Calculated properties

ZrCuSiAs (space group P4/nmm), (100) surface, 5.5 Å film by r2SCAN (remark: doubtful: it includes the strain energy of another functional's geometry) → surface formation energy 1.83 J m⁻²
Ag (silver), (001)-oriented surface, thickness t = 10.4 Å by PET-MAD-S 1.6 (machine-learned potential) → surface formation energy 1.04 J m⁻²; vs observed: Ag (Fm-3m): mean surface energy 1.14 J/m²
rock-salt strontium selenide, (110)-oriented surface, thickness t = 13.2 Å by PBEsol → surface formation energy 0.79 J m⁻²
cubic scandium nitride, (110)-oriented surface, thickness t = 11.2 Å by SevenNet-l3i5 (machine-learned potential) → surface formation energy 2.56 J m⁻²
K$_{2}$PbSiTe$_{4}$ (space group No. 12), (010)-oriented surface, thickness t = 8.4 Å by WC (remark: doubtful: it includes the strain energy of another functional's geometry) → surface formation energy 0.12 J m⁻²
HfTiTaN$_{3}$ (space group No. 156), (11-20)-oriented surface, thickness t = 4.6 Å by PET-OMAD-S (machine-learned potential) → surface formation energy 2.69 J m⁻²
CeSn3 (space group Pm-3m), (111) surface, 10.9 Å film by MACE-MPA-0 (machine-learned potential) → surface formation energy 0.66 J m⁻²
Na2O (space group Fm-3m), (111) surface, 19.2 Å film by PBEsol → surface formation energy 0.37 J m⁻²
LaMnSi (space group P4/nmm), (100) surface, 8.0 Å film by rVV10 (remark: doubtful: it includes the strain energy of another functional's geometry) → surface formation energy 1.32 J m⁻²
B2 nickel monoaluminide (space group No. 221), (110)-oriented surface, thickness t = 8.1 Å by r2SCAN → surface formation energy 1.76 J m⁻²
FeAlF5 (space group Immm), (100) surface, 3.6 Å film by SevenNet-l3i5 (machine-learned potential) → surface formation energy 0.43 J m⁻²
FeTeS (space group Pmn21), (100) surface, 7.2 Å film by PET-OMat-S (machine-learned potential) → surface formation energy 0.79 J m⁻²
MgYTl (space group No. 189), (10-10)-oriented surface, thickness t = 13.1 Å by LDA (remark: doubtful: it includes the strain energy of another functional's geometry) → surface formation energy 1.43 J m⁻²
WSiGe (space group P3212), (0001) surface, 4.5 Å film by LDA (remark: doubtful: it includes the strain energy of another functional's geometry) → surface formation energy 2.09 J m⁻²
La2Sn (space group P63/mmc), (10-10) surface, 9.8 Å film by PET-MAD-S 1.6 (machine-learned potential) → surface formation energy 0.97 J m⁻²
rutile germanium dioxide, (110)-oriented surface, thickness t = 6.3 Å by LDA (remark: doubtful: it includes the strain energy of another functional's geometry) → surface formation energy 1.11 J m⁻²
BiSb$_{3}$SeTe$_{5}$ (space group No. 8), (010)-oriented surface, thickness t = 8.5 Å by PBEsol → surface formation energy 0.38 J m⁻²
Si$_{2}$CGe (space group No. 156), (11-20)-oriented surface, thickness t = 7.1 Å by PET-OMat-S (machine-learned potential) → surface formation energy 0.85 J m⁻²
NaCl-type tin arsenide, (001)-oriented surface, thickness t = 14.3 Å by PBEsol → surface formation energy 0.43 J m⁻²
GaAlAs$_{2}$ (space group No. 156), (11-20)-oriented surface, thickness t = 16.0 Å by r2SCAN+D4 → surface formation energy 0.83 J m⁻²
AuGaAl (space group No. 166), (11-20)-oriented surface, thickness t = 8.5 Å by PBE (remark: doubtful: it includes the strain energy of another functional's geometry) → surface formation energy 0.87 J m⁻²
GaAlS3 (space group C2/m), (001) surface, 13.5 Å film by PBEsol → surface formation energy 0.70 J m⁻²
GeSi$_{2}$N$_{4}$ (space group No. 11), (010)-oriented surface, thickness t = 7.4 Å by PET-MAD-S 1.6+D3(BJ) (machine-learned potential) → surface formation energy 2.96 J m⁻²
HfPtSi2 (space group Pmn21), (010) surface, 11.4 Å film by PET-OMat-S (machine-learned potential) → surface formation energy 1.60 J m⁻²